First-principles data

According to r2SCAN, tetragonal Ce1 Pt4 [I4/mmm] has a volume of 18.4 Å³ per atom.